Calculated properties

r²SCAN gives tetragonal Ca2PdZn4Si3 (P-4m2, #115) a volume of 18 Å³ per atom.

r²SCAN+rVV10 predicts that orthorhombic Sr3AlP3 (Pnma, #62) has a volume of 26 Å³ per atom.

r²SCAN predicts that rhombohedral PbCd(SeO3)2 (R-3, #148) has a volume of 15 Å³ per atom.

r²SCAN predicts that monoclinic Sc5Ni2Ga5 (C2/m, #12) has a volume of 17 Å³ per atom.